Computed values

- alpha-GaN, F atom occupying a N lattice site next to a Fe atom occupying a Ga lattice site (FN–FeGa), charge +1, spin 2, about Cs symmetry, nucleus: Ga with 4 N at 1.91 to 1.96 Å, 3.22 Å from the atom with the most spin, mean of 2 alike: r²SCAN on HSE06 geometries (remark: the isotropic part lacks core polarization; in a test radical the isotropic part was over 25% off the all-electron value) A_iso(⁶⁹Ga) 17.3 MHz, axial hyperfine coupling constant b of ⁶⁹Ga (with A∥ = a + 2b) 1.21 MHz